Crystal, Space group, System, Theory, Result
InGa₅As₆, "P3m1, trigonal", -, GFN1-xTB (tight binding), polycrystalline shear modulus in the Voigt-Reuss-Hill approximation 26.94 GPa; VRH-averaged elastic modulus E 70.11 GPa; elastic stiffness c11 97.03 GPa; elastic stiffness c12 42.24 GPa; elastic stiffness c13 31.75 GPa; elastic stiffness c33 124.4 GPa
ordered In₀.₂Ga₀.₈As₀.₈Sb₀.₂, "Imm2, orthorhombic", -, r2SCAN, lattice parameter along the a axis 4.136 Å; b 4.137 Å; lattice parameter c 29.27 Å; ρ_calc 5.406 g/cm³; average nearest-neighbor distance 2.508 Å
full-Heusler Co₂FeAl, -, uniaxial [111] strain of +0.75%, r2SCAN, frequency of the lowest Γ-point optical mode (negative values denote imaginary frequencies) 248.0 cm-1
Hf3InN4, Pm-3m, -, PBEsol, incompressibility 242 GPa
Mg4PdCu, I422, -, PBEsol, atomic volume 18.1 Å³ per atom
magnesium sulfide, "Pmmn, orthorhombic", -, r2SCAN, polycrystalline shear modulus in the Voigt-Reuss-Hill approximation 16.31 GPa; VRH-averaged elastic modulus E 43.50 GPa; Poisson's ratio νH in the Hill approximation 0.333; longitudinal sound velocity vl (polycrystalline) 5.815 km/s; polycrystalline transverse sound velocity 2.908 km/s
LuScB₂O₆, "R-3, rhombohedral", at the lattice parameters of LuAlB₂O₆, r2SCAN, frequency of the lowest Γ-point optical mode (negative values denote imaginary frequencies) 41.63 cm-1; average ε∞ 3.515; zero-frequency electronic refractive index (directional average) 1.875; birefringence Δn (ne − no) -0.077
InGa2Zn, R-3m, -, PBEsol, atomic volume 19.2 Å³ per atom